We ran ωB97M-V/SMD//B3LYP-D4 on the aqueous cleavage of the Y-O bond of Y(OH)2(H2O)-OSi(OH)3 (a cluster model of a silicate of Y) by HCl (3 further explicit waters, etchant at 1 mol/L, its parts already together, a path on which the metal first binds the new group) (remark: this method missed its lab check; includes the metal's uptake of water; the metal may hold too few waters; forms with a further bridge, which can be much lower, were left out) and found that its relative Gibbs energy of the post-reaction complex (25 °C, separated reactants as zero) is -93.3 kJ mol⁻¹.
When the aqueous cleavage of the Si-P bond of SiH2(OH)-PH2 (a cluster model of phosphorus-doped silicon) by water (helped by NH3) (associative attack at 1 molar etchant, with 3 more water molecules included explicitly) is calculated with DLPNO-CCSD(T)/CBS//B3LYP-D4 plus ωB97M-V/SMD solvation (remark: this method missed its lab check), the relative Gibbs energy of the post-reaction complex (25 °C, separated reactants as zero) is -51.3 kJ mol⁻¹.
We ran r²SCAN-D4/SMD//B3LYP-D4 on the H3O⁺-assisted cleavage of the Si–N bond of SiF3-NHSiF3 (a Si3N4 model cluster) by HF in water (associative mechanism, 3 additional explicit waters, preformed etchant complex at 1 mol/L) (remark: this method missed its lab check; a structure keeps a stray imaginary mode) and found that its relative Gibbs energy of the post-reaction complex (25 °C, separated reactants as zero) is -35.4 kJ mol⁻¹.
We ran LC-ωPBE-D3(BJ)/SMD//B3LYP-D4 on F⁻ attack on a SiF3-OSi(OH)3 cluster representing SiO2 with Si–O bond rupture in aqueous medium (associative path, 1 extra explicit water, 1 M etchant) (remark: this method missed its lab check; with so few waters the separated reactants lie too high, so the etchant seems too reactive) and found that its relative Gibbs energy of the post-reaction complex (25 °C, separated reactants as zero) is -61.8 kJ mol⁻¹.
We ran r²SCAN-D4/SMD//B3LYP-D4 on the wet-etch step in which HF in water breaks the Si–Si bond of the Si(OH)3-Si(OH)3 model of silicon (associative attack at 1 molar etchant, with 3 more water molecules included explicitly) (remark: this method missed its lab check) and found that its relative Gibbs energy of the post-reaction complex (25 °C, separated reactants as zero) is -137.3 kJ mol⁻¹.
We ran ωB97M-V/SMD//B3LYP-D4 on the aqueous cleavage of the Si-N bond of Si(NH2)(OH)2-NHSiH3 (a cluster model of silicon nitride) by the HO2⁻ anion with its O-O bond intact (associative attack at 1 molar etchant, with 3 more water molecules included explicitly) (remark: this method missed its lab check) and found that its relative Gibbs energy of the post-reaction complex (25 °C, separated reactants as zero) is -22.3 kJ mol⁻¹.
When the breaking of the Sn-O bond in a cluster model of SnO2, SnF3-OSn(OH)3, by HF with H3O⁺ participation in the aqueous phase (3 additional explicit water molecules, 1 M preassociated etchant, incoming ligand binds to the metal first) is calculated with ωB97M-V/C-PCM//B3LYP-D4 (remark: this method missed its lab check; a structure keeps a stray imaginary mode; includes the metal's uptake of water; the metal may hold too few waters; forms with a further bridge, which can be much lower, were left out), the relative Gibbs energy of the post-reaction complex (25 °C, separated reactants as zero) is -178.5 kJ mol⁻¹.
We ran LC-ωPBE-D3(BJ)/SMD//B3LYP-D4 on the H3PO4-promoted aqueous hydrolysis of the Si-Si bond of Si(SiH3)2F-SiH3 (Si cluster model) (associative attack at 1 molar etchant, with 3 more water molecules included explicitly) (remark: this method missed its lab check) and found that its relative Gibbs energy of the post-reaction complex (25 °C, separated reactants as zero) is -53.5 kJ mol⁻¹.